First-principles data

DFT (r2SCAN) predicts that B2 Ge1 Nb2 (P-6m2) has a logarithmically averaged phonon energy ħω_log of 23.4 meV, an intrinsic London penetration depth calculated with r²SCAN of 50 nm, an intrinsic coherence length ξ0 from r²SCAN of 1178 nm and a r2SCAN-calculated λ × mean-squared phonon energy of 461 meV².
DFT-PBEsol gives Ba3 Si1 Sn3 Sr1 (Amm2) a logarithmically averaged phonon energy ħω_log of 9.2 meV and a λ × mean-squared phonon energy of 33 meV².
DFT-PBEsol gives Au1 Pb2 Pd1 (P-3m1) a logarithmically averaged phonon energy ħω_log of 6.3 meV, a defect-free London length λL of 38 nm, a superconducting coherence length in the clean limit of 852 nm and a λ × mean-squared phonon energy of 40 meV².
DFT-PBEsol gives Ag1 In4 Na1 Pb1 (P4/mmm) a logarithmically averaged phonon energy ħω_log of 5.0 meV, a defect-free London length λL of 44 nm, a superconducting coherence length in the clean limit of 188 nm, a Fermi-surface variation of the superconducting energy gap Δ of 22 % and a λ × mean-squared phonon energy of 51 meV².